| compound | case | method | internuclear distance between the most positively charged H and the N bonded to it [Å] | ZPVE [kJ/mol] | coordination number of Au |
|---|---|---|---|---|---|
| [Au(C2H3N3)2]+ in aqueous media | linear, singlet, ligand bound by 2 ring N, protonated at ring N ×2; ligand, in any protonation state: 1,2,4-triazole | B3LYP-D4/C-PCM with no outer waters | 1.021 | 326.9 | 2 |